DFT results

| Formula | Symmetry | Theory | Result |
|---|---|---|---|
| Ta$_3$V$_2$Ru | #123 | DFT-r2SCAN | hyperbolic bandwidth 0.00 eV; average interband ε₂ between 800 and 2500 nm 37 |
| CrIrPd$_2$ | #123 | DFT-r2SCAN | imaginary part of the interband dielectric function at 3 eV 14; imaginary part of the interband dielectric function at 5 eV 6.9 |
| Y$_2$Pt$_9$Sb | #123 | DFT-r2SCAN | L* 79; color coordinate a* 0.00; b* (CIELAB color) -4; C* value in CIELAB color space 4 |
| Sr$_4$YbF$_{10}$ | #139 | DFT-r2SCAN | mean atomic volume 15.8 Å³ per atom |